## Cu₂PdY₃ [P4/mmm, #123], neutral missing Y atom (v_Y) (next to 4 Cu and 4 Pd), 24-atom cell, from the pure elements
AM05 results
remark: doubtful: it includes the strain energy of another functional's geometry
defect formation energy: 2.4 eV

## Cs2PdTeO6 [P-3m1], neutral Cs vacancy, 30-atom cell, from the pure elements
GGA-PBEsol results
defect formation energy: 5.1 eV

## LiRuF6 [P312], neutral Xe interstitial, 24-atom cell, from the pure elements
MS-B86bl results
remark: doubtful: it includes the strain energy of another functional's geometry
defect formation energy: 6.3 eV

## CuAsSe₂ [Pnma, #62], neutral Se self-interstitial (Seᵢ), 32-atom cell, from the pure elements
r2SCAN+D3(BJ) results
defect formation energy: 1.7 eV

## ordered Mg₀.₈₇₅Zn₀.₁₂₅O [Cm, #8], neutral O self-interstitial (Oᵢ), 32-atom cell, from the pure elements
r²SCAN results
defect formation energy: 1.5 eV

## TiSi2NbC4 [P3m1], neutral Ti vacancy, 32-atom cell, from the pure elements
HSE results
remark: doubtful: it includes the strain energy of another functional's geometry
defect formation energy: 7.1 eV

## AgAu₂Pd₄ [P1, #1], neutral H interstitial defect (Hᵢ), 28-atom cell, from the pure elements
GGA-PBEsol results
defect formation energy: -0.3 eV

## AgNO₃ [R-3c, #167], neutral missing N atom (v_N), 30-atom cell, from the pure elements
DFT-LDA results
remark: doubtful: it includes the strain energy of another functional's geometry
defect formation energy: 3.1 eV